Calculated properties

rhombohedral ordered Ge0.4Si0.6 in R3m, -2.4% biaxial strain in the (0001) plane
functional: GFN1-xTB (tight binding)
energy relative to the unstrained structure: 14.16 meV per atom
average in-plane stress (tensile positive): -4.315 GPa

wurtzite ZnO, +2.4% uniaxial strain along [0001]
functional: Tersoff (force field)
energy relative to the unstrained structure: 3.198 meV per atom
tension-positive uniaxial stress: 3.734 GPa

Ge3Sn in P-4m2, +1.2% uniaxial strain along [110]
functional: PET-OMAD-S (machine-learned potential)
energy relative to the unstrained structure: 0.627 meV per atom
tension-positive uniaxial stress: 0.672 GPa

orthorhombic ordered In0.75Ga0.25P in Amm2, +0.75% biaxial strain in the (001) plane
functional: PET-MAD-S 1.6 (machine-learned potential)
energy relative to the unstrained structure: 0.767 meV per atom
average in-plane stress (tensile positive): 0.670 GPa

tetragonal LuSi2NbO8 in I-4m2, +1.2% biaxial strain in the (100) plane
functional: MACE-MPA-0 (machine-learned potential)
energy relative to the unstrained structure: 4.634 meV per atom
average in-plane stress (tensile positive): 5.400 GPa

cubic ordered AlAs0.25P0.75 in P-43m, +1.5% biaxial strain in the (111) plane
functional: DFT (PBE)
energy relative to the unstrained structure: 5.082 meV per atom
average in-plane stress (tensile positive): 2.516 GPa

tetragonal MnFe in P4/mmm, -4.5% biaxial strain in the (100) plane
functional: MEAM (force field)
energy relative to the unstrained structure: 37.66 meV per atom
average in-plane stress (tensile positive): -11.54 GPa

wurtzite MgTe in P63mc, -3.6% biaxial strain in the (0001) plane, other dimensions held
functional: DFT (PBE)
energy relative to the unstrained structure: 23.73 meV per atom
average in-plane stress (tensile positive): -3.275 GPa

B2 PtAl in Pm-3m, +1.5% biaxial strain in the (001) plane
functional: MEAM (force field)
energy relative to the unstrained structure: 2.640 meV per atom
average in-plane stress (tensile positive): 1.763 GPa

zinc-blende InAs, +1.2% biaxial strain in the (111) plane
functional: DFT (PBEsol)
energy relative to the unstrained structure: 2.647 meV per atom
average in-plane stress (tensile positive): 1.288 GPa

trigonal ordered Cd0.5Hg0.5S0.75Se0.25 in P3m1, +2% biaxial strain in the (10-10) plane
functional: Stillinger-Weber (force field)
energy relative to the unstrained structure: 7.063 meV per atom
average in-plane stress (tensile positive): 2.168 GPa

rhombohedral CdNiO2 in R-3m, +2.4% biaxial strain in the (0001) plane, other dimensions held
functional: PET-OMat-S (machine-learned potential)
energy relative to the unstrained structure: 13.75 meV per atom
average in-plane stress (tensile positive): 7.450 GPa

cubic BN in F-43m, +3% biaxial strain in the (111) plane
functional: r2SCAN meta-GGA
energy relative to the unstrained structure: 32.49 meV per atom
average in-plane stress (tensile positive): 28.17 GPa

monoclinic Si2GeO6 in C2, +2.4% biaxial strain in the (001) plane, other dimensions held
functional: r2SCAN meta-GGA
energy relative to the unstrained structure: 3.112 meV per atom
average in-plane stress (tensile positive): 2.010 GPa

WMo3S6Se2 in P3m1, +1% biaxial strain in the (0001) plane
functional: GFN1-xTB (tight binding)
remark: doubtful: it relaxed to a cell whose proportions differ from the given one's by over 8%
energy relative to the unstrained structure: 2.050 meV per atom
average in-plane stress (tensile positive): 1.792 GPa

trigonal Al3NPAs in P3m1, +2% biaxial strain in the (0001) plane, other dimensions held
functional: r2SCAN meta-GGA
energy relative to the unstrained structure: 9.565 meV per atom
average in-plane stress (tensile positive): 4.222 GPa

trigonal MgCd5Se3Te3 in P3m1, +1% uniaxial strain along [0001]
functional: DFT (PBEsol)
energy relative to the unstrained structure: 0.462 meV per atom
tension-positive uniaxial stress: 0.536 GPa

rock-salt VC in Fm-3m, +2% biaxial strain in the (001) plane, other dimensions held
functional: GFN1-xTB (tight binding)
energy relative to the unstrained structure: 12.92 meV per atom
average in-plane stress (tensile positive): 9.334 GPa

BiSbSe3, two-dimensional (2D) nanosheet, +4% biaxial strain in its plane
functional: PBE+D3(BJ)
energy relative to the unstrained structure: 23.34 meV per atom
mean in-plane 2D stress (positive = tensile): 3.067 N/m

tetragonal ordered InP0.5As0.25Sb0.25 in P-4m2, +0.75% biaxial strain in the (001) plane
functional: MACE-MPA-0 (machine-learned potential)
energy relative to the unstrained structure: 0.611 meV per atom
average in-plane stress (tensile positive): 0.440 GPa

galena (PbS) in Fm-3m, +1.2% uniaxial strain along [111]
functional: PET-MAD-S 1.6 (machine-learned potential)
energy relative to the unstrained structure: 0.526 meV per atom
tension-positive uniaxial stress: 0.538 GPa

rhombohedral Li2GeMoO6 in R-3, +4.5% shear strain between [11-20] and [1-100]
functional: DFT (PBEsol)
energy relative to the unstrained structure: 7.288 meV per atom
σ_shear: 5.450 GPa

spinel MgRh2O4 in Fd-3m, -1% uniaxial strain along [001]
functional: DFT (PBEsol)
energy relative to the unstrained structure: 0.378 meV per atom
tension-positive uniaxial stress: -0.996 GPa

monoclinic Pd3NiGe2Si2 in Pm, +1.5% uniaxial strain along [100], other dimensions held
functional: MACE-MPA-0 (machine-learned potential)
energy relative to the unstrained structure: 2.137 meV per atom
tension-positive uniaxial stress: 3.010 GPa

WMoN2 in P3m1, +2.25% uniaxial strain along [0001]
functional: MACE-MPA-0 (machine-learned potential)
energy relative to the unstrained structure: 4.874 meV per atom
tension-positive uniaxial stress: 5.750 GPa

trigonal Li2SnN2 in P-3m1, +2.25% shear strain between [0001] and [1-100]
functional: DFT (PBEsol)
energy relative to the unstrained structure: 1.446 meV per atom
σ_shear: 2.054 GPa

trigonal ordered Hg0.5Zn0.5S0.5Se0.5 in P3m1, -4.5% biaxial strain in the (0001) plane, other dimensions held
functional: DFT (PBE)
energy relative to the unstrained structure: 40.20 meV per atom
average in-plane stress (tensile positive): -6.108 GPa

brucite-type H2CdO2, -2.4% biaxial strain in the (0001) plane
functional: PET-OMAD-S+D3(BJ) (machine-learned potential)
energy relative to the unstrained structure: 4.868 meV per atom
average in-plane stress (tensile positive): -3.502 GPa

tetragonal ZnCu2 in I4/mmm, +1% biaxial strain in the (001) plane
functional: DFT (PBE)
remark: doubtful
energy relative to the unstrained structure: 0.221 meV per atom

AgTaO3 in R-3c, +1.5% uniaxial strain along [1-100]
functional: SevenNet-0 (machine-learned potential)
energy relative to the unstrained structure: 1.366 meV per atom
tension-positive uniaxial stress: 2.338 GPa

cubic ordered Mg0.25Zn0.75O in P-43m, +3% uniaxial strain along [001]
functional: PET-MAD-S 1.6+D3(BJ) (machine-learned potential)
energy relative to the unstrained structure: 1.911 meV per atom
tension-positive uniaxial stress: 1.854 GPa

trigonal ordered In0.75Ga0.25Se0.75S0.25 in P3m1, -2.4% biaxial strain in the (0001) plane
functional: PBE+D3(BJ)
energy relative to the unstrained structure: 9.499 meV per atom
average in-plane stress (tensile positive): -2.275 GPa